Simulation summary

[r²SCAN] KPd11Ag24 in Cm: ρ_calc = 10.44 g/cc, decomposition energy ΔEd (compound minus competing phases) = 53 meV atom⁻¹, cohesive energy = 3.21 eV per atom, N(EF) = 0.31 per eV per atom